DFT results

| Formula | Space group | System | Method | Remark | Result | measured |
|---|---|---|---|---|---|---|
| InZr3 | P63/mmc | - | LDA (VWN) | - | density of states N(E) averaged over approximately E_F ± 0.2 eV 0.996 states/eV per atom | - |
| Ti2Cr | Cmcm | -2.4% uniaxial strain along [010] | GGA-PBEsol | - | cell volume per atom 14.5 Å³/atom | - |
| AuK5O2Te | P4/mmm | - | HSE03+SOC | - | compression modulus 24 GPa | - |
| SrSF6 | C2 | - | PET-MAD-S 1.6+D3(BJ) (machine-learned potential) | - | arithmetic mean of the Voigt and Reuss shear moduli 12.36 GPa; E_VRH 32.50 GPa; Poisson's ratio (Hill) 0.315; longitudinal sound velocity v_l (polycrystalline) 3.683 km s⁻¹; isotropic aggregate V_S 1.914 km s⁻¹; elastic Debye temperature θ_D 262.2 K | - |
| ReMoS3Se | P3m1 | - | r2SCAN+D3(BJ) | - | density of states N(E) averaged over approximately E_F ± 0.2 eV 0.473 states/eV per atom | - |
| Pb2PtRhTi2 | P-6m2 | constrained to the Ti2RhPtAl2 lattice | rev-vdW-DF2 | - | calculated VBM–CBM gap 0.00 eV | - |
| NaSe | P-62m | - | r2SCAN meta-GGA | - | density of states N(E) averaged over approximately E_F ± 0.4 eV 0.360 states/eV per atom | - |
| Ag4V3 | P6/mmm | constrained to the V3Pd4 lattice | r2SCAN meta-GGA | - | phonon contribution to the basal-plane electrical resistivity at 300 K 39.53 μΩ·cm; phonon-limited electrical resistivity ρ_c at 300 K 72.68 μΩ·cm; electron-phonon coupling constant λ 0.679; electron mean free path at 300 K 2.747 nm | - |
| Ga4TeSeS2 | Cm | +2% (100) biaxial strain | r2SCAN+rVV10 | - | calculated VBM–CBM gap 0.85 eV | - |
| K2SnZn2Te4 | C2/m | - | r2SCAN meta-GGA | doubtful | conduction-band effective mass 0.39 mₑ | - |
| CoLaP | I41md | constrained to the LaRhP lattice | r2SCAN meta-GGA | - | density of states N(E) averaged over approximately E_F ± 0.2 eV 0.300 states/eV per atom; spin polarization near E_F -19.20 %; largest local magnetic moment (spin contribution) 1.485 μB | - |
| Si3C2 | Cm | +0.8% (001) biaxial strain | HSE06 hybrid DFT | - | density of states N(E) averaged over approximately E_F ± 0.2 eV 0.106 states/eV per atom; strain energy per atom 1.458 meV/atom; mean in-plane stress (negative in compression) 2.495 GPa | - |
| CuZrGe | P63/mmc | - | r2SCAN meta-GGA | - | density of states N(E) averaged over approximately E_F ± 0.2 eV 0.375 states/eV per atom; orientationally averaged unscreened plasma frequency 4.093 eV; ω_p (basal plane) 3.493 eV; unscreened plasma frequency along c 5.086 eV; orientationally averaged ρλ figure of merit 15.74 10⁻¹⁶ Ω m²; resistivity–mean free path product in the basal plane 21.50 10⁻¹⁶ Ω m² | - |
| W4TiHf | F-43m | - | PET-OMat-S (machine-learned potential) | - | formation energy per atom -0.05 eV per atom | - |
| AlFeLa2O6 | I4/m | -1.5% (001) biaxial strain | r2SCAN meta-GGA | not the ground state; without LO-TO splitting | highest-frequency Γ mode without LO–TO splitting 755 cm^-1 | - |
| InAgS2 | P-4m2 | - | HSE06 hybrid DFT | - | calculated VBM–CBM gap 1.33 eV | InAgS2 (chalcopyrite, I-42d): band gap 1.9 eV |